Crystal; Case; Method; Remark; Result
the gas-phase dissociative electron attachment e⁻ + C2F5COF → CF2CFO⁻ + CF3; parent molecule: pentafluoropropionyl fluoride; B2GP-PLYP-D3(BJ)//ωB97X-D3(BJ); not checked against measurements; thermochemical threshold energy at 0 K 1.45 eV
F adsorbed on free-standing single-layer 2H-WS2; -; r²SCAN+rVV10; not checked against measurements; binding energy of the free neutral atom to the sheet (positive if bound) 1.32 eV
amorphous indium gallium zinc oxide with an atomic ratio of In:Ga:Zn = 1:4:1; "In atom (with a share of the trapped electrons; neighbours O at 2.03, 2.21, 2.52 and 2.55 Å; nearest metal Ga at 2.59 Å; 2.82 Å from the defect) at an O vacancy holding one H (charge -1; as H on metal; the missing O was bonded to 3 Ga; nearest metals Ga at 1.8 Å, Ga at 2.0 Å, Ga at 2.3 Å, In at 2.8 Å and Ga at 2.9 Å)"; LAK on r²SCAN geometries; "such values missed their lab check, which had only other elements; a learned potential made the glass; metals trap two of the electrons, and in HSE06 such forms are almost never as stable as charge +1; includes a lasting rearrangement of the glass"; "quadrupole coupling C_Q of ¹¹⁵In -525 MHz; field-gradient asymmetry η 0.75"
gas-phase ion-pair formation e⁻ + InH2(NHMe) → InH(NHMe)⁺ + H⁻ + e⁻; -; r²SCAN-D4//ωB97X-D3(BJ); not checked against measurements; thermochemical threshold energy at 0 K 8.89 eV